Simulation summary

Within SOGGA, Zn₆Te₅O (Pm) is found to have a V/N of 24.5 Å^3/atom.

Within PBEsol, Al₃InGa₂As₂P₄ (C2) is found to have an E_form of -0.41 eV/atom.